r2SCAN+U predicts that Cs4LaNp3O12 [I4/mmm] has a La quadrupolar coupling magnitude of 37.5 MHz and a highest zero-field quadrupole resonance frequency of the La nuclei of 8.04 MHz.
r2SCAN meta-GGA gives MgZn2Sb2 [P-3m1] a Zn quadrupolar coupling magnitude of 0.173 MHz, a highest zero-field quadrupole resonance frequency of the Zn nuclei of 0.052 MHz, an electric field gradient V_zz at Sb of 3.89 ×10²¹ V/m², an EFG asymmetry parameter η at the Sb site of 0.00, a Sb quadrupolar coupling magnitude of 51.1 MHz and a highest zero-field quadrupole resonance frequency of the Sb nuclei of 15.3 MHz.
r2SCAN+U gives ZnCrTi(PO4)3 [R3c] a Cr quadrupolar coupling magnitude of 2.51 MHz, a highest zero-field quadrupole resonance frequency of the Cr nuclei of 1.26 MHz, an electric field gradient V_zz at Ti of 0.39 ×10²¹ V/m², an EFG asymmetry parameter η at the Ti site of 0.00, a Ti quadrupolar coupling magnitude of 2.31 MHz and a highest zero-field quadrupole resonance frequency of the Ti nuclei of 0.495 MHz.
r2SCAN meta-GGA gives LaMg2Ga [Cmcm] a Mg quadrupolar coupling magnitude of 1.91 MHz, a highest zero-field quadrupole resonance frequency of the Mg nuclei of 0.541 MHz, an electric field gradient V_zz at Ga of 5.30 ×10²¹ V/m², an EFG asymmetry parameter η at the Ga site of 0.65, a Ga quadrupolar coupling magnitude of 21.9 MHz and a highest zero-field quadrupole resonance frequency of the Ga nuclei of 11.7 MHz.
r2SCAN meta-GGA predicts that TiV2Al4 [I4/mmm] has a V quadrupolar coupling magnitude of 7.89 MHz, a highest zero-field quadrupole resonance frequency of the V nuclei of 1.69 MHz, an electric field gradient V_zz at Al of -2.91 ×10²¹ V/m², an EFG asymmetry parameter η at the Al site of 0.25, an Al quadrupolar coupling magnitude of 10.3 MHz and a highest zero-field quadrupole resonance frequency of the Al nuclei of 3.06 MHz.
r2SCAN meta-GGA predicts that NdCo2Ge2 [I4/mmm] has a Ge quadrupolar coupling magnitude of 43.9 MHz and a highest zero-field quadrupole resonance frequency of the Ge nuclei of 7.31 MHz.
r2SCAN+U predicts that Cu6CrO8 [Fm-3m] has a Cr quadrupolar coupling magnitude of 1.60 MHz, a highest zero-field quadrupole resonance frequency of the Cr nuclei of 0.854 MHz, an electric field gradient V_zz at O of 1.61 ×10²¹ V/m², an EFG asymmetry parameter η at the O site of 0.59, an O quadrupolar coupling magnitude of 0.997 MHz and a highest zero-field quadrupole resonance frequency of the O nuclei of 0.282 MHz.
r2SCAN meta-GGA predicts that HfTi2TaN4 [P2/m] has a Ta quadrupolar coupling magnitude of 126 MHz and a highest zero-field quadrupole resonance frequency of the Ta nuclei of 25.0 MHz.
r2SCAN meta-GGA predicts that La2ZrRh4Sb3 [P-4m2] has a Zr quadrupolar coupling magnitude of 34.3 MHz and a highest zero-field quadrupole resonance frequency of the Zr nuclei of 10.3 MHz.
r2SCAN meta-GGA gives CoZnSn [Pnma] a Zn quadrupolar coupling magnitude of 21.2 MHz, a highest zero-field quadrupole resonance frequency of the Zn nuclei of 5.79 MHz, an electric field gradient V_zz at Sn of 23.1 ×10²¹ V/m² and an EFG asymmetry parameter η at the Sn site of 0.68.
r2SCAN meta-GGA predicts that Ti2NbFe [P4/mmm] has a Nb quadrupolar coupling magnitude of 9.85 MHz, a highest zero-field quadrupole resonance frequency of the Nb nuclei of 1.64 MHz, an electric field gradient V_zz at Fe of -0.16 ×10²¹ V/m² and an EFG asymmetry parameter η at the Fe site of 0.00.
r2SCAN meta-GGA gives Ba2Pd2Zn3 [C2/m] a Pd quadrupolar coupling magnitude of 202 MHz and a highest zero-field quadrupole resonance frequency of the Pd nuclei of 56.6 MHz.